GGA-PBE gives Mn2Sb [P4/nmm] (spins alternating (100) planes) (remark: doubtful: it includes the strain energy of another functional's geometry) an energy difference ΔE with respect to the ferromagnetically initialised state of 47.75 meV per Mn atom. As measured, ZrO2 (tetragonal, P42/nmc) has a smallest direct gap of 5.87 eV (film, nanostructure, 5 nm layers in Al2O3 nanolaminate, Al2O3 absorption subtracted, optical transmission and reflection). r2SCANh gives ZrO2 [P42/nmc] a theoretical lowest direct bandgap of 5.598 eV. MACE-MPA-0 (machine-learned potential) gives NaBiO2 [P6_3/mmc] a ΔE (vs. P4mm phase) of 75.29 meV/atom. GGA-PBEsol predicts that Mg4CuGaO6 [P2/m] has a length of lattice vector a of 5.212 Å, a cell parameter along the b axis of 3.033 Å, a c of 7.306 Å, a theoretical density of 4.710 g/cc, an average nearest-neighbor distance ⟨d_NN⟩ of 2.002 Å and a β angle of the conventional unit cell of 94.75 deg. r²SCAN predicts that CSi5 [P-6m2] has a theoretical band-gap energy of 0.0 eV. rigid-ion Morse (force field) gives MgZn5O6 [R3] (+1.5% (10-10) biaxial strain) a volume of 12 Å³ per atom. PBE+U gives Co3ZnFe8O16 [P-4m2] a length of lattice vector a of 6.026 Å and a c of 8.525 Å. SCAN predicts that Sc2GaAlO6 [P-6m2] (-1.5% uniaxial strain parallel to [1-100]) has a theoretical band-gap energy of 3.8 eV. GGA-PBE predicts that GeSi2O6 [C2] (-2.4% uniaxial strain along [100]) has a longest Si bond length in the first coordination shell of 1.637 Å and an average strain perpendicular to the loading direction of 0.390 %. GGA-PBEsol gives SrTiGeO5 [P21/c] a d_min(Sr–first shell) of 2.440 Å and a longest Sr bond length in the first coordination shell of 2.617 Å. GGA-PBE predicts that BaAu5 [P6/mmm] has a formation energy of -0.5 eV per atom. rev-vdW-DF2 predicts that lead metastannate [Cmcm] (remark: doubtful: it includes the strain energy of another functional's geometry) has a formation energy of -1.6 eV per atom.